Simulation summary

At the r2SCAN+rVV10 level, CsCuSnSe3 (cesium copper tin selenide) in Cmcm, no. 63 shows a formation energy of -0.67 eV/atom. According to r2SCAN+U, TiW2O5(PO4)2 in P21 has a shear modulus of 64 GPa and a Young's modulus of 144 GPa.